crystal, system, functional, remark, result
product complex (PC) for the ligand exchange PtF6(g) + SiH2Cl2(g) → PtClF5(g) + SiH2ClF(g), 2S+1 = 3, ωB97X-D3(BJ), -, summed atomic spin populations Σρ_spin of the reactant 1 fragment 1.04
additional gold atom in the amorphous Si2N2O matrix, Fermi energy at midgap, DD-PBE0 on r2SCAN geometries, not checked against measurements; a learned potential made the glass; no lower charge was tried, equilibrium charge state -1 e
single Al adatom at a close-packed step of W(110), -, RPBE, the same calculation in r2SCAN+rVV10 missed its lab check on metal adatoms, "ΔE_ads at the bottom of the step, from the free atom (negative for exothermic adsorption) -4.275 eV"
zinc-blende Si0.5Ge0.5, "gold atom occupying a silicon lattice site, an ordered alloy, charge +1, spin 1, about C1 symmetry, nucleus: Si with 4 Ge at 2.38 to 2.42 Å, 3.98 Å from the atom with the most spin", HSE06, the ground state is unsure; the isotropic part lacks core polarization, eigenvalue of A(²⁹Si) closest to zero -2.89 MHz; intermediate-magnitude principal value of the ²⁹Si hyperfine tensor -3.46 MHz; silicon-29 hyperfine interaction along the principal axis of strongest coupling -8.72 MHz
180° domain wall on (100) in ferroelectric orthorhombic Pca2_1 HfO2 with Mg substituted for Hf at the wall, "unflipped tetragonal distortion, zero polar-layer shift across the wall, q = -2, defect at x = 0, y = 0, z = 0 of the nonpolar parent cell, areal density 1/(51 Å²) on the wall, wall migration with oxygen remaining in the same tetrahedral hole", PBEsol on r2SCAN+rVV10 geometries, "not checked against measurements; the fixed cell favours places midway through a step; depends on the cell's width; uncorrected for its images' field, which can attract the wall", "energy barrier for the DW to step through the point defect, easy direction of motion 0.298 eV; ΔE‡ of the domain-wall step through the defect, harder direction 0.302 eV; highest overall energy barrier for domain-wall motion past the defect in the easier direction 0.347 eV; highest overall energy barrier for domain-wall motion past the defect in the harder direction 0.350 eV"
Re diffusion along the Σ7 (21-30)[0001] symmetric tilt grain boundary in hcp Ru, -, r²SCAN, this method missed its lab check; may depend on the cell's width, activation energy for migration of the Re interstitial or interstitialcy along [4-510] 3.77 eV
a shorted capacitor of tetragonal (P4mm) PbZr0.5Ti0.5O3 (001) between Ir-ended IrAl(001) electrodes, "17 cation planes thick, ending in (Zr,Ti)O2, ordered alloy, CsCl-type IrAl strained to fit the film, abrupt single-domain model", r2SCAN+rVV10, "not checked against measurements; the electrode is strained by up to 5.7%; carriers spilled into the film in r2SCAN+rVV10, so barriers and fields reflect a pinned band edge, not the interface", "out-of-plane polarization of the mid-film structure, evaluated at zero field 74.8 μC/cm²"
non-crystalline In–Ga–Zn oxide with [In]:[Ga]:[Zn] = 2:3:1, "O atom (bonded to 2 Ga and 1 Zn; 2.81 Å from the defect) at an O vacancy holding two H (charge 0; as two H on metals; the missing O was bonded to 1 In and 2 Ga; nearest metals Ga at 2.0 Å, In at 2.1 Å, Ga at 2.5 Å, In at 3.0 Å and Ga at 3.4 Å)", LAK on r2SCAN geometries, such values missed their lab check; a learned potential made the glass, ¹⁷O quadrupole coupling C_Q (eQV_zz/h) 5.42 MHz